Calculated properties

| formula | case | method | remark | core-level Si 2p binding-energy shift (relative to the mean line inside the Si without the defect) [eV] |
|---|---|---|---|---|
| Si(001) with an overlayer of SiO2 (model 3) | Si atom (bonded to 3 Si at 2.34 to 2.35 Å; 0.0 Å from the defect's centre; 0.7 Å into the Si from the interface) at a Si dangling bond (backed by three Si, a model of the Pb1 centre) (charge -1; 0.7 Å into the Si from the interface) in a stack | r²SCAN ΔSCF on HSE06 geometries | atoms' shifts narrowly missed their lab check; one small model of the interface; the frozen core made Si's shifts 12% too large in test molecules | -1.65 |